Simulation summary

- extra Si atom adsorbed on the terminating Si layer of MnP-type NiSi(101), surface atoms displaced to the lowest-energy structure found in the as-cut cell: RPBE (remark: the same calculation in r2SCAN missed its lab check on pure metals' adatoms; a lower path may exist; this form of the face wouldn't be stable in equilibrium) migration barrier across [010] 0.80 eV
- diffusion of the pair of substitutional Cl and a vacancy on Ni sites along the Σ3 (111)[1-10] symmetric tilt grain boundary in CsCl-type NiAl: RPBE (remark: not checked against measurements; a lower path may exist) migration energy barrier in the [1-10] direction 2.43 eV, migration energy barrier in the [11-2] direction 2.43 eV, lowest-direction migration energy relative to bulk -0.15 eV, migration barrier in the easiest direction minus the bulk's, plus the segregation energy -2.27 eV
- α-Ti (space group P63/mmc), Zr migration by the vacancy mechanism, path: the lowest for long-range travel, on Ti's site, paired with a vacancy of Ti: DFT-r2SCAN activation energy for migration 0.63 eV
- copper dialuminide (CuAl2) (space group I4/mcm), vacancy-mediated zinc diffusion, on the Al sublattice, in a pair with one Al vacancy: DFT-r2SCAN (remark: not checked against measurements; activation energies built on it missed their lab check) migration barrier within the (110) plane 0.70 eV, upper-bound activation energy for migration in three dimensions 0.92 eV, E_saddle,max (solute hops) − E_min (solute–vacancy pair) 0.44 eV
- diffusion of the Ni vacancy in bulk fluorite NiSi2: DFT-PBEsol (remark: not checked against measurements) diffusion barrier 2.15 eV
- bcc molybdenum, vacancy-assisted diffusion of substitutional tin on molybdenum sites, path: the lowest for long-range travel: DFT-r2SCAN activation energy for migration 1.80 eV
- Al2Ti (space group Cmmm), Al on Ti's site paired with one Ti vacancy, with the a axis shorter than b: RPBE (remark: the same calculation in r2SCAN missed its lab check on diffusion in compounds; may not be converged with the cell's size; uses lower magnetic states in which it wasn't relaxed) migration barrier along b 2.33 eV, b-axis diffusion activation energy, E_f + Em, stoichiometric crystal at 300 °C 4.51 eV, Em (∥ b) from the lowest metastable minimum on the path 2.24 eV
- IGZO (InGaZnO4) (space group P2/m), migration of the iron interstitial, with its cations ordered, path: the lowest for long-range travel along one line, charge +2: DFT-PBEsol (remark: not checked against measurements) activation energy for migration 0.75 eV
- fcc metallic rhodium, vacancy-assisted diffusion of substitutional palladium on rhodium sites, path: the lowest for long-range travel: DFT-r2SCAN activation energy for migration 1.87 eV
- Ni2Si (space group Pnma), Si on Ni's site paired with one Ni vacancy: RPBE (remark: the same calculation in r2SCAN missed its lab check on diffusion in compounds) migration barrier along the a axis 1.25 eV, Ea for diffusion ∥ a, including the formation energy, stoichiometric material at 300 °C 4.05 eV, diffusion barrier along [100] with the lowest metastable state along the pathway as the energy zero 1.12 eV, migration barrier along b 1.11 eV, b-axis diffusion activation energy, E_f + Em, stoichiometric crystal at 300 °C 3.91 eV, Em (∥ b) from the lowest metastable minimum on the path 0.79 eV
- migration of the aluminum self-interstitial along the Σ3 (112) symmetric grain boundary ([1-10] tilt axis) in CsCl-type RhAl: RPBE (remark: not checked against measurements) migration energy barrier in the [1-10] direction 0.45 eV
- ZrAl (space group Cmcm), Zr vacancy: DFT-r2SCAN (remark: this method missed its lab check on diffusion in compounds; its lowest form is Al vacancy plus Al on Zr's site; uses lower magnetic states in which it wasn't relaxed) migration barrier along c 1.70 eV, activation energy for diffusion along c (formation + migration), stoichiometric crystal at 300 °C 4.65 eV, diffusion barrier along [001] with the lowest metastable state along the pathway as the energy zero 1.59 eV